First-principles data

DFT (r2SCAN) gives W$_3$IrB$_3$ in Cmcm a PDOS(E$_F$) of tungsten 5d orbitals per eV per atom of W of 0.74, a PDOS(E$_F$) of iridium 5d orbitals per eV per atom of Ir of 0.63 and a PDOS(E$_F$) of boron 2p orbitals per eV per atom of B of 0.095.
DFT (r2SCAN) predicts that In$_{11}$Sn in P6/mmm has a PDOS(E$_F$) of indium 5s orbitals per eV per atom of In of 0.12, a PDOS(E$_F$) of indium 5p orbitals per eV per atom of In of 0.31, a PDOS(E$_F$) of tin 5s orbitals per eV per atom of Sn of 0.094 and a PDOS(E$_F$) of tin 5p orbitals per eV per atom of Sn of 0.54.
DFT (r2SCAN) gives TiVCr in I4mm a PDOS(E$_F$) of titanium 3d orbitals per eV per atom of Ti of 0.83, a PDOS(E$_F$) of vanadium 3d orbitals per eV per atom of V of 0.91 and a PDOS(E$_F$) of chromium 3d orbitals per eV per atom of Cr of 0.54.
DFT (r2SCAN) gives Ba2Al2Ge2P in C2/m a PDOS(E$_F$) of barium 5d orbitals per eV per atom of Ba of 0.28, a PDOS(E$_F$) of aluminum 3p orbitals per eV per atom of Al of 0.12, a PDOS(E$_F$) of germanium 4s orbitals per eV per atom of Ge of 0.019, a PDOS(E$_F$) of germanium 4p orbitals per eV per atom of Ge of 1.09 and a PDOS(E$_F$) of phosphorus 3p orbitals per eV per atom of P of 0.62.
DFT (r2SCAN) gives Mn$_5$B$_3$ in I4/mcm a PDOS(E$_F$) of manganese 3d orbitals per eV per atom of Mn of 0.54 and a PDOS(E$_F$) of boron 2p orbitals per eV per atom of B of 0.079.
DFT (r2SCAN) gives ScRuIn2 in Cmcm a PDOS(E$_F$) of scandium 3d orbitals per eV per atom of Sc of 0.44, a PDOS(E$_F$) of ruthenium 4d orbitals per eV per atom of Ru of 0.43, a PDOS(E$_F$) of indium 5s orbitals per eV per atom of In of 0.040 and a PDOS(E$_F$) of indium 5p orbitals per eV per atom of In of 0.27.
r2SCAN+rVV10 gives MnTaS$_4$ in P2/m a PDOS(E$_F$) of manganese 3d orbitals per eV per atom of Mn of 0.35, a PDOS(E$_F$) of tantalum 5d orbitals per eV per atom of Ta of 0.56 and a PDOS(E$_F$) of sulfur 3p orbitals per eV per atom of S of 0.19.
DFT (r2SCAN) gives Mg$_2$NiSn in P6$_3$/mmc a PDOS(E$_F$) of nickel 3d orbitals per eV per atom of Ni of 0.31, a PDOS(E$_F$) of tin 5s orbitals per eV per atom of Sn of 0.017 and a PDOS(E$_F$) of tin 5p orbitals per eV per atom of Sn of 0.41.